Ca2NiN2 (I4/mmm) | r²SCAN | theoretical density: 3.63 g/cm³ | formation energy with respect to competing phases: -55 meV/atom | E<sub>coh</sub> per atom: 4.53 eV atom⁻¹
trirutile-type Al<sub>2</sub>TeO<sub>6</sub> | HSE06 | HSE06 Young's modulus: 366 GPa | modulus of rigidity from HSE06: 148 GPa | Heyd–Scuseria–Ernzerhof (HSE06) bulk modulus B: 229 GPa | specific stiffness (E/ρ): 68.4 GPa cm³/g
ordered MgTe<sub>0.8</sub>S<sub>0.2</sub> (I-4m2, #119) | r²SCAN+rVV10 | calculated electronic band gap: 2.77 eV
Mn<sub>3</sub>MoN<sub>4</sub> (I-42m, #121) | r²SCAN | largest atom-resolved magnetic moment: 3.60 μB | magnetization: 0.00 T | ferromagnetic stabilization energy relative to the lowest competing magnetic order: -388 meV per magnetic atom
Ca<sub>3</sub>Pm<sub>3</sub>TlCSbN (P4mm, #99), (110) surface | r²SCAN | E<sub>surf</sub>: 0.98 J/m^2
MoMn<sub>4</sub>OsZn<sub>2</sub>C (Pmmm, #47) | revTPSS | theoretical density: 9.86 g/cm³ | DOS at E<sub>F</sub>: 0.75 per eV per atom
Ba2CuTe3 (P-4m2) | r²SCAN | heat of formation: -1.26 eV atom⁻¹
LaBi<sub>5</sub>O<sub>9</sub> (Cm, #8) | HSE06 | calculated min. direct gap: 2.13 eV
Pd<sub>8</sub>Si (C2/m, #12) | r²SCAN | theoretical density: 11.00 g/cm³ | formation energy with respect to competing phases: 2 meV/atom | E<sub>coh</sub> per atom: 4.44 eV atom⁻¹ | DOS at E<sub>F</sub>: 0.85 per eV per atom
Cu<sub>2</sub>AlS<sub>3</sub> (Cc, #9) | r²SCAN | bulk modulus B<sub>0</sub>: 86 GPa
Co<sub>2</sub>IrSb (I-4m2, #119) | r²SCAN | theoretical density: 13.05 g/cm³ | formation energy with respect to competing phases: 296 meV/atom | E<sub>coh</sub> per atom: 4.65 eV atom⁻¹ | DOS at E<sub>F</sub>: 0.56 per eV per atom
Cu<sub>4</sub>OI<sub>2</sub> (C2, #5) | r²SCAN+rVV10 | mean atomic volume: 20.8 Å³/atom